Calculated properties

According to DFT-PBEsol, ordered Zr0.5Hf0.5O2 in P21/c, no. 14 (under uniaxial strain of -2.25% in the [001] direction, other dimensions fixed) has an energy relative to the unstrained cell of 6.466 meV/atom and a uniaxial stress, positive in tension of -7.338 GPa.
According to DFT-PBE, chalcopyrite CuGaS2 (initial space group Cc) has a theoretical smallest direct gap of 0.680 eV. As measured, CuGaS2 (I-42d) has a band gap of 2.4 eV.
According to DFT-PBEsol, MgZn5O6 in P3m1 (-3% biaxial strain in the (10-10) plane) has a volume of 11.5 Å³/atom.
According to RPBE, GeSn5 in P3m1, no. 156 ([0001] axis strained uniaxially by -4.5%) has a volume of 35.2 Å³/atom.
According to PBE0, NiRb2Te2 in Immm, no. 71 ([010] axis strained uniaxially by -1%) has a theoretical smallest direct gap of 2.759 eV.
According to optB88-vdW, NbSi4Ti in F222, no. 22 has a density of states within about 0.2 eV of the Fermi level of 0.260 states/eV per atom.
According to DFT-PBE, BiCoZr in F-43m, no. 216 has a volume of 20.0 Å³/atom.
At the DFT-PBE level, CuAu-ordered Ga2SbAs in P-4m2 (-0.8% biaxial strain in the (110) plane) shows an energy relative to the unstrained cell of 0.967 meV/atom and a mean in-plane stress, positive in tension of -0.702 GPa.
According to AM05, GeO4Zr in Pmn21, no. 31 has a hole mass (harmonic mean over directions) of 1.795 m_e.
At the DFT-r2SCAN level, Hf2N2S in P-3m1 shows a volume of 14.1 Å³/atom.
According to revPBE, LaScHf2O7 in Immm (C2 order with 67% unlike pairs) (remark: doubtful: the cells may differ in a second way, such as a distortion that only some of them made, so their differences needn't come from the stated change) has a volume of 13.2 Å³/atom.
According to DFT-PBEsol, Ga3O6Sc in Cm, no. 8 (+1.6% equibiaxial strain in (001)) has a longest distance from Sc to its first shell of neighbours of 2.383 Å and a strain normal to the (001) plane of -1.298 %.
At the DFT-PBEsol level, HfSi3Ti2 in Cmmm, no. 65 (at 4 GPa) (remark: doubtful) shows a density of states within about 0.2 eV of the Fermi level of 0.496 states/eV per atom.
According to HSE06@PBE, La2S2Te in I4/mmm, no. 139 (at 6 GPa) has a theoretical band gap of 1.69 eV.
According to rVV10, AsBiGe2Te5 in P3m1, no. 156 has a theoretical band gap of 0.25 eV.
According to DFT-PBE, ordered Hf0.25Ti0.75O2 in Immm, no. 71 (+1.2% equibiaxial strain in (001)) has a hole mass (harmonic mean over directions) of 2.505 m_e, an energy relative to the unstrained cell of 5.290 meV/atom and a mean in-plane stress, positive in tension of 6.534 GPa.